With DD-PBE0 on HSE06 geometries, we obtain for the (Mg(Si)–C(i)) defect complex in 4H-CSi (4H polytype, charge +1, spin 1/2, on the quasi-cubic site of Si, about Cs symmetry, nucleus: Si with 4 C at 1.88 to 1.91 Å, 2.39 Å from the atom with the most spin) (remark: the isotropic part lacks core polarization) an A_iso(²⁹Si) of -58.0 MHz and a silicon-29 dipolar hyperfine coupling constant (A∥ − A_iso)/2 of -4.10 MHz.
With PBEsol on r2SCAN geometries, we obtain for Cr(i) in hexagonal Ta5N6 (tantalum nitride) (No. 193) (remark: not checked against measurements) a solution energy of Cr relative to bulk Cr of 2.00 eV.
Calculations on the (Mg(Zr)–Si(Zr)) defect complex in monoclinic O2Zr (No. 14) (charge -1, spin 1/2, about C1 symmetry, nucleus: Zr with 7 O at 2.04 to 2.30 Å, 2.15 Å from the atom with the most spin) with DD-PBE0 on HSE06 geometries (remark: this charge is never the stable one) yield a CQ(⁹¹Zr) of -16.2 MHz and a Voronoi spin population of the atom of -0.010 electrons.
With LAK on r2SCAN geometries, we obtain for a Ga atom (bonded to 5 O; 3.87 Å from the defect) at interstitial H (charge -1; as a hydroxyl; nearest metals Ga at 2.4 Å, Ga at 2.5 Å, Ga at 2.7 Å, Ga at 2.9 Å and Ga at 3.2 Å) in Ga2O3 in the amorphous phase (remark: such values missed their lab check; a learned potential made the glass; metals trap two of the electrons; includes a lasting rearrangement of the glass) a C_Q(⁷¹Ga) of 16.3 MHz.
Calculations on hexagonal SiC (4H, P6₃mc) with 3.0×10²¹ Mn atoms/cm³ occupying 6.25% of the C positions (periodic array of neutral dopants, site beside 4 Si (hexagonal), at the undoped r2SCAN lattice, site symmetry m, no spin-orbit coupling) with DFT-r2SCAN (remark: not checked against measurements; another form is close in energy, and other methods may prefer it) yield a mean energy of the minority-spin Mn d level in the conduction band above the valence band edge of 3.89 eV, an onset of the minority-spin Mn d-derived conduction-band states above the VBM of 2.31 eV, an upper edge of the minority-spin manganese d level in the conduction band above the valence-band maximum of 5.84 eV, an occupancy of the minority-spin Mn d resonance in the conduction band of 0.0 % and a Mn projection of the minority-spin Mn d-like band in the CB of 49 %.
Calculations on the (F(O)–Ti(Hf)) defect complex in ordered Hf0.5Zr0.5O2 (No. 7) (polar orthorhombic phase, Hf and Zr in alternate (001) planes, charge 0, spin 1/2, on the O site with 2 Hf and 1 Zr at a mean 2.11 Å, about C1 symmetry, nucleus: Zr with 7 O at 2.04 to 2.25 Å, 3.35 Å from the atom with the most spin) with r2SCAN on HSE06 geometries (remark: hardly checked against measurements for such a metal; the isotropic part is numerically unsure by about 3 MHz; the isotropic part lacks core polarization; in a test radical the isotropic part was over 25% off the all-electron value) yield a ⁹¹Zr Fermi contact term A_iso of -6.29 MHz.
Calculations on the Ru(10-10) slab with a single Co-for-Ru substitution at 3.0 Å depth with BEEF-vdW on rescaled rev-vdW-DF2 geometries (remark: the same calculation in rev-vdW-DF2 missed its lab check on pure metals; its moment differs between functionals, so its structure may too; a lower magnetic state may have been missed; reference state: its moment differs between functionals, so its structure may too; reference state: a lower magnetic state may have been missed) yield a segregation energy relative to the equivalent site 4.6 Å below the surface (negative if this site is favored) of 0.08 eV.
With rev-vdW-DF2, we obtain for CH3CCHCCH2 adsorbed on the Al/Cu-terminated (001) surface of η2-CuAl, indexed with b < c < a (remark: this method missed its lab check) a formation energy referenced to gas-phase CH4 and H2 of 4.93 eV.
With TASK, we obtain for Mg replacing Hf near the interface of an amorphous HfO2 layer on amorphous InGaZn4O7 (0.7 Å into the amorphous HfO2 from interface 1, at a site bonded to 5 O) (remark: one site in one model; shallow levels aren't counted) an equilibrium trap charge state with EF at Ev of a-InGaZn4O7 of 2 e and an equilibrium defect charge in the n-type limit, EF = EC of amorphous InGaZn4O7 of -2 e.
With DFT-PBEsol, we obtain for the band of the symmetric Si-N stretch of NH bonded to two Si (mixed with the symmetric Si-O stretch of O bonded to C and Si; one mode per cell) at the reacting site after the step N-H* + SiPh(OMe)3 → N-SiPh(OMe)2* + MeOH on β-Si3N4(0001) covered with NH2 (6.0 nm⁻²) and NH (6.0 nm⁻²) (1.5 nm² cell) (remark: such values missed their lab check in r2SCAN+rVV10; the product may have lower forms) a harmonic wavenumber of 780 cm⁻¹.
Calculations on an O atom (bonded to 2 Ga and 1 Zn; 3.19 Å from the defect) at interstitial H (charge +1; as a hydroxyl; nearest metals Zn at 2.4 Å, Ga at 2.4 Å, Zn at 2.4 Å, Ga at 2.6 Å and Zn at 3.0 Å) in a-GaZnO (Ga:Zn = 1:1) with DFT-r2SCAN (remark: such values missed their lab check; a learned potential made the glass) yield an electric quadrupole coupling constant C_Q of the O-17 nucleus of 4.74 MHz and a quadrupolar asymmetry parameter ηQ of 0.13.
Calculations on Co(Ge) in diamond-cubic Ge (No. 227) (at the measured lattice, charge 0, spin 1/2, about C3v symmetry, nucleus: Co with 4 Ge at 2.35 to 2.38 Å, part of the defect and with the most spin) with r2SCAN on HSE06 geometries (remark: transition-metal guests' couplings missed their lab check; may be spin-contaminated; the orbital term is left out, and may be large; in a test radical the isotropic part was over 25% off the all-electron value) yield a ⁵⁹Co isotropic hyperfine parameter a of -50.6 MHz and an axial hyperfine interaction constant b for Co-59 (A∥ = a + 2b) of 49.2 MHz.